Computed values

| crystal | space group | method | calculated direct–fundamental quasiparticle gap difference (G₀W₀, electron–hole interaction neglected) [eV] |
|---|---|---|---|
| NaVO2F2 | P21 | G0W0@r2SCAN | 0.65 |